Computed values

We ran ωB97M-V//ωB97X-D3(BJ) on the gas-phase dissociative electron attachment e⁻ + SeH(tBu) → Se(tBu)⁻ + H (remark: not checked against measurements) and found that its minimum energy thermochemically required for the reaction at 0 K is 1.34 eV.
When the gas-phase ion-pair formation e⁻ + SiF2(OSiH3) → SiF(OSiH3)⁺ + F⁻ + e⁻ is calculated with PBE0-D3(BJ)//ωB97X-D3(BJ) (remark: not checked against measurements), the minimum energy thermochemically required for the reaction at 0 K is 10.70 eV.
When the gas-phase dissociative ionization e⁻ + Si(CH2Ph)F3 → Si(CH2Ph)F2⁺ (rearranged) + F + 2 e⁻ is calculated with PBE0-D3(BJ)//ωB97X-D3(BJ) (remark: not checked against measurements), the minimum energy thermochemically required for the reaction at 0 K is 13.51 eV.
When the gas-phase dissociative electron attachment e⁻ + SnMe3Br → SnMe2Br + CH3⁻ is calculated with PBE0-D3(BJ)//ωB97X-D3(BJ) (remark: not checked against measurements), the minimum energy thermochemically required for the reaction at 0 K is 2.90 eV.